First-principles data

When a surface Zn atom (bonded to 3 O, and to C of the adsorbate; 1.6 Å below the adsorbate-free surface's top heavy atom) beside intact adsorbed GaMe3 on bare amorphous InGaZnO4 (coverage 0.86 per nm²) is calculated with r2SCAN+rVV10 (remark: one small patch, and a learned potential made the glass; at best metastable, as a reacted form is lower), the minimum bond distance r$_{min}$(Zn–O) is 1.92 angstrom, the largest bonded Zn–O distance is 2.04 angstrom and the bond length between surface Zn and adsorbate C is 2.32 angstrom.